{"compound": "α-cristobalite SiO2(101) with 4.9 Q³ silanols/nm²", "system": "surface O atom (bonded to Si, and to Ti of the adsorbate; 0.1 Å below the adsorbate-free surface's top heavy atom) beside reacted Ti(NEtMe)4 (turned into C12H33N4Ti (with H from the slab, on O)), coverage 0.61 per nm²", "method": "r2SCAN on r2SCAN+rVV10 geometries", "remark": "other products may be lower", "Bader atomic charge q(O) in the electronic ground state [e]": -1.50, "O Bader charge (core-hole state, incl. hole charge) [e]": -0.86}